DFT results

With r²SCAN, we obtain for a neutral hafnium monovacancy (VHf) in Mg2HfGa5 (P-1) (cell size N_atoms = 32) a N(E) within ~0.4 eV of EF of 0.344 states/eV per atom.
With r²SCAN, we obtain for a substitutional lead impurity at the tin site (PbSn) in Pt2Sn3 (R-3c) (on 1 of 18 sublattice sites) a N(E) within ~0.4 eV of EF of 0.396 states/eV per atom.
Calculations on a substitutional selenium impurity at the phosphorus site (SeP) in BaIrP (P213) (on 1 of 8 sublattice sites) with r²SCAN yield a N(E) within ~0.4 eV of EF of 0.264 states/eV per atom.
With r²SCAN, we obtain for TaNbCN (P3m1) a N(E) within ~0.4 eV of EF of 0.364 states/eV per atom.
Calculations on Ge substituting for Si in MnP-type PdSi (Pnma) (1 in 16) with r²SCAN yield a N(E) within ~0.4 eV of EF of 0.265 states/eV per atom.
Calculations on a substitutional tungsten impurity at the titanium site (WTi) in r-TiAl2 (on 1 of 8 sublattice sites) with GGA-PBEsol yield a N(E) within ~0.4 eV of EF of 0.500 states/eV per atom.
With GGA-PBEsol, we obtain for neutral antisite tellurium on the arsenic sublattice (TeAs) in La2AsTe (P4/mmm) (cell size N_atoms = 32) (remark: doubtful) a N(E) within ~0.4 eV of EF of 0.512 states/eV per atom.
With r2SCAN+SOC, we obtain for the neutral tin self-interstitial (Sn_i) in Sn3Si4 (C2/m) (cell size N_atoms = 42) (remark: doubtful: the cell, or its vacuum, may be too small for this result) a N(E) within ~0.4 eV of EF of 0.129 states/eV per atom.
With GGA-PBEsol, we obtain for Pt2Pd9Ag (P4/mmm) a N(E) within ~0.4 eV of EF of 1.510 states/eV per atom.
Calculations on Sc3Zr3MnAs2 (P31m) with BEEF-vdW yield a N(E) within ~0.4 eV of EF of 1.159 states/eV per atom.
Calculations on Sr5Al6 (P-6m2) with r²SCAN yield a N(E) within ~0.4 eV of EF of 0.545 states/eV per atom.
Calculations on ScZnGaAl (Pmmm) with r²SCAN yield a N(E) within ~0.4 eV of EF of 0.293 states/eV per atom.
With r²SCAN, we obtain for Sr3TiCr2O9 (P3m1) a N(E) within ~0.4 eV of EF of 0.404 states/eV per atom and a maximum local spin moment of 1.906 μ_B.
With GGA-PBEsol, we obtain for a neutral nickel monovacancy (VNi) in PdNi2Se2 (C2/m) (cell size N_atoms = 40) a N(E) within ~0.4 eV of EF of 0.757 states/eV per atom.
Calculations on a neutral selenium monovacancy (VSe) (site 6 of 7) in W2Re2SSe7 (P1) (cell size N_atoms = 24) with DFT-LDA yield a N(E) within ~0.4 eV of EF of 0.374 states/eV per atom.
Calculations on a neutral Ba interstitial in BaPdP (P-6m2) (24-atom cell) with r²SCAN (remark: doubtful) yield a N(E) within ~0.4 eV of EF of 0.265 states/eV per atom.